Simulation summary

- the transition state of the gas-phase reaction HfCp2Cl2 + SiF(OH)(OSiH3)2 → Hf(OSiF(OSiH3)2)CpCl2 + CpH, singlet path; second reactant: a molecular model of a silanol beside a fluoride; surface modeled: silica: ωB97X-D3(BJ) imaginary frequency magnitude 1217 cm⁻¹, q_Hirshfeld (first reactant fragment) 0.18 e
- the transition state of the gas-phase reaction HfCl4 + cyclo[NHSiH2NHSiH2] → Hf(NHSiH2NHSiH2Cl)Cl3, singlet path; second reactant: a molecular model of a silazane ring of two Si; surface modeled: silicon nitride: ωB97X-D3(BJ) imaginary frequency magnitude 91 cm⁻¹, q_Hirshfeld (first reactant fragment) -0.06 e
- transition state of the gas-phase reaction HfCpCl3 + Si(OSiH3)3 → HfCpCl2 + SiCl(OSiH3)3, doublet path; second reactant: a molecular model of an E′ centre, which is a threefold Si with an unpaired electron; surface modeled: silica: ωB97X-D3(BJ) imaginary frequency magnitude 76 cm⁻¹, length of the additional Hf-Si bond between the two reactants 3.05 angstrom, MBO of the extra Hf–Si bond between the two reactants 0.40, q_Hirshfeld (first reactant fragment) 0.01 e, summed atomic spin populations Σρ_spin of the reactant 1 fragment 0.70
- gas-phase ligand-exchange TS for SiHCl₃ + SiH(CH₃)₃ → SiH₂Cl₂ + SiCl(CH₃)₃, via the spin-singlet route: ωB97X-D3(BJ) imaginary frequency magnitude 218 cm⁻¹, Si–Si distance (additional bond between the reactants) 2.94 angstrom, Mayer bond index of the additional Si–Si bond between the reactant fragments 0.17, q_Hirshfeld (first reactant fragment) -0.21 e